First-principles data

Compound; Symmetry; Case; Theory; Remark; Result
Y3IrO7; C222_1, orthorhombic; -; SevenNet-l3i5 (machine-learned potential); not the ground state; formation energy from the elements -2.66 eV atom⁻¹
(110)-oriented Y4RuPt3 surface; P4/mmm, tetragonal; t_film = 12.1 Å; DFT-r2SCAN; -; calculated electronic band gap 0.00 eV
(100)-oriented NaCd2InS4 surface; I-42m, tetragonal; t_film = 6.0 Å; DFT (LDA); doubtful: it includes the strain energy of another functional's geometry; γ_surf 0.65 J/m^2
As4S3Te3; Cm; -; DFT (LDA); -; m_e* 0.16 m_0
CsSc3Cu2Te6; C2/m, monoclinic; neutral Sc antisite on the Te site (ScTe) (next to 3 Cu and 2 Sc), 36-atom supercell; HSE12s; -; maximum local spin moment 0.797 μ_B
BaSrCaAg3O6; Cm, monoclinic; -; DFT (LDA); doubtful: it includes the strain energy of another functional's geometry; formation energy from the elements -1.79 eV atom⁻¹
InGa2Al3As6; R3, rhombohedral; -; DFT-r2SCAN; -; "cell parameter a 7.016 Å; lattice parameter c 19.99 Å"
GeSi11; P31m, trigonal; neutral Si vacancy (VSi) (site 4 of 5), supercell size: 36 atoms, chemical potential limit: Ge-rich; DFT-r2SCAN; -; formation enthalpy 3.86 eV
Cs2NH5; Cm, monoclinic; -; TASK; -; calculated minimum direct band gap 5.355 eV
SnGe11; C222, orthorhombic; neutral Ge vacancy (VGe) (site 5 of 5), supercell size: 24 atoms, chemical potential limit: Sn-rich; DFT-PBEsol; -; formation enthalpy 2.24 eV
Cs2TlRuF6; Fm-3m; (110) surface, 6.5 Å film; DFT-HSE06; -; maximum local spin moment 0.716 μ_B
Au3In2Bi2; C2/m, monoclinic; -; DFT-r2SCAN; -; calculated electronic band gap 0.00 eV
ZnAu2F8; P2_1/c, monoclinic; -; DD-RSH-CAM; -; "calculated largest gap near E_F 7.755 eV; calculated energy gap between occupied and unoccupied states 7.755 eV"
TaSn3S6Se2; Pm, monoclinic; 2D sheet, layer count 2; r2SCAN+D3(BJ); doubtful; work function 5.42 eV
CaSn2Te3; Immm, orthorhombic; -; MS1; -; m_e* 0.11 m_0
β-niobium hemicarbide; -; substitutional Rh on the Nb site (RhNb), 1 out of 18; DFT-r2SCAN; -; density of states within about 0.4 eV of the Fermi energy 0.427 states/eV per atom
(100)-oriented HfNi8 surface; I4/mmm, tetragonal; t_film = 7.6 Å; DFT-HSE06; -; calculated electronic band gap 0.00 eV
Y4GeBiSe2; P2/m, monoclinic; substitutional P on the Bi site (PBi), 1 out of 4; DFT (LDA); doubtful: it includes the strain energy of another functional's geometry; ΔE_sub -1.82 eV
LaY3Te4O4; C2; -; DFT-r2SCAN; -; calculated electronic band gap 0.00 eV
CaLaAl2Si2; P-3m1; -; DFT-PBEsol; -; density of states within about 0.4 eV of the Fermi energy 0.441 states/eV per atom
W2MoS4Se2; P-6m2, hexagonal; substitutional Cr on the Mo site (CrMo), 1 out of 4; HSE06+D3(BJ); -; "calculated largest gap near E_F 1.475 eV; calculated energy gap between occupied and unoccupied states 1.475 eV"
CaMg5La2; C2/m, monoclinic; neutral La antisite on the Ca site (LaCa), pure-element reservoirs, 32-atom supercell; optB88-vdW; doubtful: it includes the strain energy of another functional's geometry; formation enthalpy 0.02 eV
Ag11CuSn3Sb; Pmm2, orthorhombic; neutral Ag interstitial (Ag_i), 32-atom supercell; r2SCAN+D3(BJ)-ATM; -; density of states within about 0.4 eV of the Fermi energy 0.238 states/eV per atom
InGa4P2As3; I-4m2; -; HISS; -; m_e* 0.09 m_0
ZrTiTa2Si8; Amm2, orthorhombic; neutral Si vacancy (VSi) (next to 4 Si, 2 Ta and 2 Ti), pure-element reservoirs, 36-atom supercell; PET-OMat-S (machine-learned potential); -; formation enthalpy 0.86 eV
tetragonal perovskite strontium hafnium oxide; -; substitutional Bi on the Hf site (BiHf), 1 out of 8; BEEF-vdW; doubtful: it includes the strain energy of another functional's geometry; ΔE_sub 8.79 eV
K2In2AsP; P-1, triclinic; -; PET-MAD-S 1.6+D3(BJ) (machine-learned potential); -; bulk modulus 31 GPa
Ti4TaNb3C8; C2/m, monoclinic; -; r2SCAN+SOC; -; density of states within about 0.4 eV of the Fermi energy 0.297 states/eV per atom
HfNb2CN2; I4mm, tetragonal; substitutional P on the C site (PC), 1 out of 5; DFT-HSE06; -; density of states within about 0.4 eV of the Fermi energy 0.200 states/eV per atom
Pd2AgSb; Fm-3m; (110) surface, 9.1 Å film; DFT-PBEsol; -; work function 4.69 eV
SrPdAg; Imma, orthorhombic; -; PET-OMat-S (machine-learned potential); -; bulk modulus 62 GPa
(101)-oriented SrNi2Ga2 surface; I4/mmm, tetragonal; t_film = 11.5 Å; DFT-r2SCAN; -; work function 4.20 eV